Simulation summary

[DFT (r2SCAN)] LuSb2O4Cl in P4/mmm, no. 123, +2.4% biaxial strain in (100), no Poisson relaxation: lowest optical phonon at the zone centre (negative if imaginary) = 58.09 cm⁻¹, mean electronic relative permittivity = 5.380, long-wavelength refractive index (mean over directions) = 2.320